When Ti segregant at the coincidence interface between Mo(110) and β-Si3N4(0001) (interfacial solute density of one atom per 1.05 nm², 15:2 surface cells in coincidence at 19.5°, Si3N4 side strained by 3.6% and 1.5%) is calculated with GGA-PBEsol (remark: the same calculation in r2SCAN missed its lab check; an idealized interface, with no sites tried inside the Si3N4; the fracture surfaces are metastable; the parted face has a broken bond, near which the guest sits; includes a transfer of charge that parted faces wouldn't have), the solute-induced change in the work of separation per solute atom in the Rice-Wang model, solute on the Si3N4 side after fracture (negative = embrittling) is -1.64 eV. When SiH3SiH2 on the Ni/Si-terminated (111) surface of NiSi at an initial CO coverage of 8.6 nm⁻² (1.16 nm² surface supercell) is calculated with RPBE//rev-vdW-DF2 (remark: the same calculation in rev-vdW-DF2 missed its lab check on clean surfaces; the surface itself rearranges; the layer rearranges into a higher form than its reference, and a lower one may exist), the formation energy relative to SiH4(g) and H2(g) is 1.15 eV and the adsorption energy difference from the bare surface (positive if weaker) is 1.53 eV. When a surface O atom (bonded to 2 Hf, and to Ge of the adsorbate; 0.7 Å below the adsorbate-free surface's top heavy atom) beside reacted GeCl4 (split into Cl3Ge (on Hf and O) and Cl (on Hf)) on surface-hydroxylated m-HfO2(-111) (2.3 OH_t and 2.3 OH_br per nm²) (adsorbed at an areal density of 0.76/nm²) is calculated with r2SCAN on r2SCAN+rVV10 geometries (remark: other products may be lower), the Bader charge on O in the ground state is -1.27 e and the Bader charge of O with the core hole (hole charge included) is -0.78 e. When SiHCl3(ad) → SiCl3(ad) + H(ad) on RuSi(110) (CsCl prototype, Ru/Si-terminated) with PF3 precoverage 3.1 nm⁻² (0.97 nm² surface supercell) is calculated with r2SCAN+rVV10//rev-vdW-DF2 (remark: the same calculation in rev-vdW-DF2 missed its lab check on clean surfaces' barriers; the clean surface's value is doubtful), the change in apparent activation energy relative to the clean surface, both measured from the gas phase is 0.12 eV. When the reaction Al(N(CH3)2)(acac)* → Al(N(CH3)2)* + acac* on Al-terminated Ni2Al3(10-11) (acac: acetylacetonate) is calculated with harmonic transition-state theory on r2SCAN+rVV10//rev-vdW-DF2 (remark: the same calculation in rev-vdW-DF2 missed its lab check on barriers), the log10(k_1/s⁻¹), forward step, T = 200 °C is -2.6, the log10(k_1/s⁻¹), forward step, T = 300 °C is 0.3, the log10(k_1/s⁻¹), forward step, T = 400 °C is 2.3 and the log10 of the reverse reaction rate per site in s⁻¹ at unit coverages and 300 °C is 2.1. We ran PBEsol on r2SCAN+rVV10 geometries on a vacuum-separated ZrO2 (001) slab containing 6 cation planes and constructed from the non-centrosymmetric orthorhombic structure (space group Pca2_1) (polarization along c, 1×2 surface cell, positive and negative polar surfaces bearing 2 OH⁻ and 2 H⁺ respectively, Ga-doped (2 on Zr sites, with 1 O vacancy, per 53 Å² cell), dopants in the surface cation layer on the positive side) (remark: the same calculation in r2SCAN+rVV10 missed its lab check; includes a lasting rearrangement of the host; the doped film is only metastable with the dopants in the middle; includes a rearrangement of a face with the dopants in the middle) and found that its ΔE_seg(Ga) relative to the middle of the film, < 0 if favorable is -0.524 eV per Ga. When Be/O co-substituted wurtzite Al0.75Sc0.25N (2.08% of cation sites Be, 2.08% of anion sites O) (σ = 0, Al35Sc12BeN47O SQS (one configuration), homogeneous P reversal, wurtzite → h-BN-like → inverted wurtzite) is calculated with r2SCAN meta-GGA (remark: not checked against measurements), the ferroelectric switching barrier is 130.2 meV per formula unit, the energy of the switched state referenced to the as-built state, dopants staying on the same sites is 5.3 meV per formula unit and the spontaneous polarisation along c, taken as half the switched charge is 116.2 μC/cm². When 3C-SiC (F-43m) containing 1.5×10²¹ cm⁻³ of substitutional Tl_Si (3.12% of the Si sublattice) (neutral dopants on a regular lattice, r2SCAN cell of the dopant-free crystal, SOC off) is calculated with r2SCAN meta-GGA (remark: not checked against measurements; its carriers are neither clearly free nor bound; the valence band edge is ill-defined), the calculated mean energy of the minority-spin in-gap impurity band above the valence band maximum is 0.24 eV, the calculated minority-spin in-gap impurity band minimum (energy above the VBM) is 0.11 eV, the calculated upper limit of the minority-spin band of impurity gap states above the valence-band maximum (VBM) is 0.37 eV, the occupied fraction of the minority-spin impurity band in the gap is 52 %, the Tl site-projected character of the minority-spin impurity band (IB) within the bandgap is 14 % and the proportion of the impurity-induced minority-spin gap states on the thallium atom's nearest neighbours is 32 %. We ran r2SCAN+rVV10 on the reaction Hf* + 4 F* + 3 Si(CH3)3(OCH3)(g) → Hf vacancy + HfF(OCH3)3(g) + 3 SiF(CH3)3(g) at a top Hf atom (originally bonded to 6 F; already out on the surface, 6.3 Å from its lattice site) on F-terminated m-HfO2(-111) (18.3 F nm⁻²) (with surface reconstruction, 1.31 nm² surface cell) (remark: this method missed its lab check on which materials etch; the surface has many rebuilt forms, and lower ones may exist; the surface is metastable, as it has a lower form) and found that its overall reaction energy per removed atom is 2.27 eV. We ran r2SCAN on HSE06 geometries on Se on P's site next to a vacancy of In in zinc-blende InP (F-43m) (charge -1, spin 1/2, about Cs symmetry, nucleus: P with 4 In at 2.56 to 2.57 Å, 4.05 Å from the atom with the most spin) (remark: the isotropic part lacks core polarization) and found that its A_iso(³¹P) is 35.5 MHz and its axial hyperfine parameter b of phosphorus-31 (with A∥ = a + 2b) is 15.0 MHz. We ran HSE06 hybrid DFT on SiO2/GaN(1-100) interface with a nearby oxygen vacancy (interface 1, depth 2.3 Å into a-SiO2, 2 silicon neighbors) (remark: one site in one model) and found that its net spin moment of the cell at charge +1 is 1 Bohr magnetons, its shortest Si–Si internuclear distance across the vacancy with defect charge q = +1 is 4.00 Å and its maximum Hirshfeld spin moment on a single atom (Si), charge state +1 is 0.63 Bohr magnetons. We ran r2SCAN meta-GGA on vacancy-mediated Nb diffusion in Ni-Al compound NiAl (Pm-3m) (substituting for Al, as a complex with a vacant Al site) and found that its Bader atomic charge of niobium in the transition-state configuration is 1.14 e, its μ(Nb) at the transition state is 0 Bohr magnetons, its relaxation volume ΔV_rel at the transition state is 6.4 Å^3, its shortest Nb–Ni separation in the transition-state geometry is 2.47 Å and its shortest Nb–Al separation in the transition-state geometry is 2.84 Å. We ran DD-PBE0 on HSE06 geometries on the S-Ti pair (SN–TiAl) in wurtzite AlN (P63mc) (charge 0, spin 1, about C3v symmetry, nucleus: N with 3 Al at 1.84 to 1.86 Å and 1 Ti at 2.04 Å, 2.04 Å from the atom with the most spin, mean of 3 alike) and found that its isotropic hyperfine parameter A_iso of ¹⁴N is -1.77 MHz, its ¹⁴N anisotropic hyperfine constant b (A∥ = a + 2b) is 0.84 MHz, its e²Qq/h (¹⁴N) is -0.89 MHz and its ∫(ρ↑ − ρ↓) dV over the atom's Voronoi cell is 0.040 electrons. We ran PBEsol (partly with r2SCAN force constants) + T-matrix on interstitial As in C (Fd-3m) (charge +1, 2 unpaired electrons) (remark: not checked against measurements; leaves out scattering by the defect's spin or reorientation; from a small supercell, whose images affect the defect strongly) and found that its lowest resonance frequency of phonon scattering from scattering phase shifts, sharp and broad resonances alike is 6.3 THz. We ran r2SCAN+rVV10//rev-vdW-DF2 on the reaction hfac* → CF2C(O)CHC(CF3)O* + F* on Al/Cu-terminated η2-CuAl(001) (axes b < c < a) (hfac: hexafluoroacetylacetonate) (remark: not checked against measurements) and found that its reaction energy with each species adsorbed separately is -1.89 eV. When a C atom (bonded to 3 H and N; the higher in binding energy of 2 such) of intact adsorbed SiMe3(NMe2) on clean 4H-SiC(11-20) surface (adsorbed at an areal density of 0.93/nm²) is calculated with HSE06 ΔSCF on r2SCAN+rVV10 geometries (remark: not checked against measurements; at best metastable, as a reacted form is lower), the ΔBE(C 1s) vs. C bonded to 3 H and 1 N in Me3SiNMe2(g) is 0.16 eV. When perovskite SrZrO3 with 1 In and 1 Ta both substituting for Zr per 8 formula units (lowest-energy ordering found, zero-stress cell, space group P-1, pseudocubic lattice parameters a ≤ b ≤ c, single domain at 0 K under fixed strain) is calculated with GGA-PBEsol (remark: not checked against measurements), the secant permittivity along a between ±1 MV/cm is 41.1, the field-induced polarization along a at 1 MV/cm is 3.55 μC/cm² and the energy storage density at 1 MV/cm along the a axis is 1.79 J/cm³. When substitutional Ta (TaGe) in diamond-cubic Ge (Fd-3m) (q = +1, Ta relaxed off-site to a vacancy–interstitial-like geometry, no electron–phonon scattering, defect density 1e20 cm⁻³) is calculated with PBEsol (partly with r2SCAN force constants) + T-matrix and Boltzmann transport (remark: the same calculation in r2SCAN missed its lab check on dopants that give free carriers; from a small supercell, whose images affect the defect strongly; the host's gap nearly or wholly closes in this functional; the force constants are rough; sensitive to a small gap between the defect's levels), the lattice thermal conductivity at 300 K with a boundary scattering length of 20 nm is 4.26 W/(m K), the lattice thermal conductivity at 300 K with a boundary scattering length of 100 nm is 6.47 W/(m K) and the lattice thermal conductivity at 300 K with a boundary scattering length of 1000 nm is 9.57 W/(m K). When an oxygen vacancy with H added, close to the interface between Al2O3 and 4H-SiC(0001) (0.8 Å into the amorphous Al2O3 from interface 1, the Si face (0001) of 4H-SiC against Al2O3) is calculated with HSE06 hybrid DFT (remark: one site in one model; the passivant doesn't stay bonded at the defect), the net spin moment of the cell at charge +3 is 0.00 Bohr magnetons, the shortest bond length of the H atom, to O, charge state +3 is 0.975 Å and the intrinsic atomic orbital (IAO) partial charge of H in charge state +3 is 0.41 e. We ran r2SCAN+rVV10 on Ag(111)-supported Sn6 cluster (without surface reaction) (remark: this method missed its lab check) and found that its energy difference between heaped or upright and flat-lying structures (former minus latter) is 0.32 eV. When interstitial vanadium diffusion in sinoite (Si2N2O) (path: the lowest for long-range travel along one line, charge +2) is calculated with GGA-PBEsol (remark: a rival form or path lies close; the supercell may bias an open shell's anisotropy; not checked against measurements), the lowest principal value of the elastic dipole difference, saddle point minus orientation-averaged ground state (positive = expansive) is 2.1 eV, the intermediate principal value of the saddle-point elastic dipole tensor relative to the orientation-averaged ground state (positive = expansive) is 4.2 eV and the largest principal value of the saddle-point elastic dipole tensor relative to the orientationally averaged ground-state dipole tensor (positive for lattice expansion) is 10.8 eV. We ran PBEsol ΔSCF on r2SCAN geometries on a W atom (bonded to 1 O at 2.17 Å and 10 W at 2.71 to 3.22 Å; bonded to the added O; 2.2 Å into the electrode from the electrode's outer plane) at interstitial O (2.5 Å into the electrode from the electrode's outer plane) in a stack of W(110)/m-HfO2(010)/W(110) MIM stack (remark: atoms' shifts narrowly missed their lab check; one small model of the interface) and found that its W 4f CLS vs. the same atom with the defect absent is 0.30 eV, its W 4f core-level shift in the initial-state approximation, with respect to the same atom in the absence of the defect is 0.39 eV and its ΔE_B^final(W 4f), screening term only, vs. the same atom without the defect is -0.09 eV. We ran RPBE//r2SCAN+rVV10 on the etch step (*N)3Si(NH2) + HF(g) + H2O(g) → (*N)2SiF(NH2) + *NH + H2O(g) (HF breaking the Si-N back bond, with H2O as the proton's relay) on amorphous Si3N4 surface terminated with 4.3 NH2 and 4.3 NH per nm² (scission of the 1.79 Å bond at the Si with starting Si-N bonds of 1.73, 1.73, 1.79 and 1.79 Å, in-plane cell area 1.16 nm²) (remark: not checked against measurements; one patch of a glass that a learned potential made; one site of one small amorphous model; the product has a lower form; the surface is metastable, as it has a lower form) and found that its ΔE_rxn (separated reactants → separated products, best site found) is -1.66 eV. We ran HSE06 on r2SCAN geometries on an O atom (bonded to 4 In; 2.74 Å from the defect) at an O vacancy (charge 0; the missing O was bonded to 4 In; nearest metals In at 1.4 Å, In at 2.1 Å, In at 2.2 Å, In at 2.5 Å and In at 3.8 Å) in amorphous In-Ga-Zn oxide (In:Ga:Zn = 10:1:1) (remark: such values missed their lab check; a learned potential made the glass; it may ionize in a larger cell) and found that its electric quadrupole coupling constant C_Q of the O-17 nucleus is 1.06 MHz. We ran GGA-PBEsol on the band of the Si-O stretch of OH bonded to Si (mixed with the bend of OH bonded to Si; motion of the slab's own bonds; 7 modes per cell) at the reacting site before the step O-SiMe3* + Al2Me6 → O-Al2Me5* + SiMe4 (earlier: SiMe3(NMe2) binds at O-H and loses NMe2 as HNMe2) on low-cristobalite SiO2(101) (single-silanol coverage: 4.9 nm⁻²) (1.6 nm² supercell) (remark: such values missed their lab check in r2SCAN+rVV10) and found that its harmonic vibrational frequency (intensity-weighted average) is 907 1/cm. We ran r2SCAN meta-GGA on phosphorus segregated at the Rh(111)∥TiN(001) coincidence interface (interfacial solute density of one atom per 1.00 nm², 16:11 surface cells in coincidence at 4.3°, TiN side strained by 2.4% and -0.8%) (remark: not checked against measurements; an idealized interface, with no sites tried inside the TiN) and found that its min E_seg vs. substitutional solute in bulk Rh (E_seg < 0: segregation favored) is -0.99 eV. We ran transition-state theory on RPBE with r2SCAN+rVV10's prefactor on a single Ag adatom on Mo(110) under 3% of biaxial tension (remark: not checked against measurements) and found that its per-path rate constant for hopping in the lowest-barrier direction at 25 °C is 2.5e+09 s⁻¹, its per-path rate constant for hopping in the lowest-barrier direction at 100 °C is 7.4e+09 s⁻¹ and its per-path rate constant for hopping in the lowest-barrier direction at 250 °C is 2.6e+10 s⁻¹. When an O atom (bonded to 2 Ga and 1 Zn at 1.80 to 1.97 Å) in amorphous Ga-Zn mixed oxide with a molar Ga-to-Zn ratio of 5:1 (quenched sample no. 7, free of defects) is calculated with r2SCAN with semicore states (remark: such values missed their lab check; a learned potential made the glass), the electric quadrupole coupling constant C_Q of the O-17 nucleus is 4.91 MHz. When a free-standing 1.24 nm thick (111) film of Cu (Fm-3m) (slab of 6 atomic layers, ordered Cl adlayer (9 atoms/nm²) on the top surface, 300 K, transport along [10-1]) is calculated with r2SCAN meta-GGA (remark: not checked against measurements; the adsorbed atoms are so close that they probably repel and overlap), the ballistic conductance per unit width at E − E_F = -0.2 eV is 15.7 G₀/nm, the ballistic conductance per unit width at E − E_F = -0.1 eV is 16.4 G₀/nm, the ballistic conductance per unit width at E − E_F = +0.1 eV is 15.8 G₀/nm and the ballistic conductance per unit width at E − E_F = +0.2 eV is 15.1 G₀/nm. We ran r2SCAN meta-GGA on interstitial Fe at the Frank partial of vacancy type in Si (Fd-3m) (Burgers vector 1/3⟨111⟩, line along ⟨110⟩, fault plane (111), core structure: 5/7 ring, with every atom fourfold, one defect per 15.4 Å of line) and found that its d_NN(Fe) at the dislocation core, q = +1 is 2.32 Å, its Löwdin atomic charge of Fe at the dislocation core (defect charge state +1) is 0.76 e, its m_Hirshfeld(Fe) at the dislocation core, q = +1 is 2.50 Bohr magnetons, its lowest-energy site to core center distance (q = +1) is 1.9 Å and its excess Voronoi volume, in the undecorated dislocation core, of the lowest-energy site for defect charge +1 is 2.8 %. We ran HSE06 hybrid DFT on Al on Zr's site next to Ga on Zr's site in monoclinic ZrO2 (P21/c) (charge -1, spin 1/2, about C1 symmetry, nucleus: O with 1 Al at 1.95 Å and 2 Zr at 2.04 to 2.05 Å, 2.38 Å from the atom with the most spin) (remark: this charge is never the stable one) and found that its ¹⁷O Fermi contact term is -25.9 MHz, its anisotropic ¹⁷O hyperfine coupling constant b (A∥ = a + 2b) is -18.7 MHz, its C_Q(¹⁷O) is -1.04 MHz, its nuclear quadrupole coupling asymmetry η is 0.80, its ∫(ρ↑ − ρ↓) dV over the atom's Voronoi cell is 0.108 electrons and its atomic s spin population ρ_s (PAW sphere) is 0.004 electrons. We ran DD-RSH-CAM on vanadium at the C position in Si2CN4 (Aea2) (remark: less sure for a partly filled d or f shell; the carriers may be the host's own; a charge may not be stable; this method missed its lab check) and found that its E(2-/4-) - E_VBM is 6.61 eV and its E_CBM - E(2-/4-) is 0.84 eV.